| Formula | System | Functional | Remark | Activation energy from the adsorbed state [eV] |
|---|---|---|---|---|
| pristine (100) surface of TiN | reaction Ru(chd)(CO)3 → C9H7O3Ru* + H* (by C-H scission, on the surface's metal atoms; Ru(chd)(CO)3 = tricarbonyl(1,3-cyclohexadiene)ruthenium) at a full inhibitor layer of ethanol (bound by EtOH → C2H5O* + ½ H2; 6.7 per nm²), slab cell with a surface area of 1.78 nm² | optB88-vdW//r²SCAN+rVV10 | not checked against measurements; from a constrained structure, not a true saddle; its electronic state is in doubt | 3.73 |
| amorphous HfO$_2$ with 6.7 OH/nm² | reaction C5H9O2* + H2O → tBuCOOH + OH* at a full inhibitor layer of pivalic acid (bound by tBuCOOH + OH* → C5H9O2* + H2O; 3.3 per nm²), slab cell with a surface area of 1.19 nm² | ωB97M-V//r²SCAN+rVV10 | r2SCAN+rVV10 missed its lab check on layers' densities and losses; a higher saddle may lie on the way; includes a rearrangement of the surface; one patch of a glass that a learned potential made | 1.35 |